Within HSE06 on r2SCAN+rVV10 geometries, a free-standing ZrO₂ slab (parent phase: polar orthorhombic Pca21, orientation: (001), cation layers: 4) (polar axis c, 1×2 cell, with 1 × (O²⁻ added on the positive face and O²⁻ taken off on the negative face) per 53 Å² cell) (remark: not checked against measurements; it may have no barrier to the lower form; only metastable; the k-mesh can miss a band edge) is found to have an electron affinity (from the bulk band edge, polarization's positive face) of 2.28 eV and an electron affinity (from the bulk band edge, polarization's negative face) of 3.17 eV.

Within one-shot HSE06 on r2SCAN+rVV10 orbitals and geometries, a free-standing (101) film of 5 cation layers cut from tetragonal (P42/nmc) HfO2 (indexed on a 3.6 × 3.6 × 5.2 Å cell, at +1.5% biaxial strain, bare) (remark: not checked against measurements; it may have no barrier to the lower form; only metastable; the k-mesh can miss a band edge) is found to have an electron affinity (from the bulk band edge, mean of both faces) of 2.08 eV.

Within one-shot HSE06 on r2SCAN+rVV10 orbitals and geometries, an m-Hf₀.₅Zr₀.₅O₂ (010) slab in vacuum (P21/c, 6 cation layers) (Hf and Zr in alternate planes, with 1 × (O replaced by 2 Cl) on each face per 27 Å² cell) (remark: not checked against measurements; the k-mesh can miss a band edge) is found to have an electron affinity (from the bulk band edge, face with the higher vacuum level) of 3.85 eV and an electron affinity (from the bulk band edge, face with the lower vacuum level) of 3.45 eV.